First-principles data

Compound  Symmetry  Functional  Elastic Debye temperature [K]
monoclinic As₄In₆PSb  Cm, monoclinic  SevenNet-0 (machine-learned potential)  183.9